Computed values

Q: What does DFT-r2SCAN give for an O atom (bonded to 2 Ga and 1 Zn; 3.40 Å from the defect) at interstitial H (charge -1; as a hydroxyl; nearest metals In at 2.5 Å, In at 2.7 Å, Ga at 2.9 Å, In at 3.0 Å and Ga at 3.0 Å) in low-density amorphous InGaZnO4 (5.53 g/cm³) (remark: such values missed their lab check; a learned potential made the glass; it may ionize in a larger cell; metals trap two of the electrons, and in HSE06 such forms are almost never as stable as charge +1)?
A: The ¹⁷O QCC (C_Q) is 5.04 MHz and the EFG asymmetry parameter η is 0.40.

Q: What does HSE06 on r²SCAN geometries give for an O atom (bonded to 2 In and 2 Zn at 1.96 to 2.21 Å) in amorphous In-Ga-Zn oxide (In:Ga:Zn = 5:1:6) (defect-free, quenched sample 1) (remark: such values missed their lab check; a learned potential made the glass)?
A: The ¹⁷O QCC (C_Q) is -1.94 MHz.

Q: What does LAK on r²SCAN geometries give for an O atom (bonded to 1 In and 2 Ga; 3.94 Å from the defect) at interstitial H (charge -1; as H on metal; nearest metals In at 1.7 Å, Ga at 1.9 Å, Zn at 2.9 Å, Ga at 3.0 Å and Ga at 3.2 Å) in amorphous phase of In-Ga-Zn-O with 3:1:2 cation stoichiometry (remark: such values missed their lab check; a learned potential made the glass; usually not the lowest form at this charge)?
A: The ¹⁷O QCC (C_Q) is 4.45 MHz.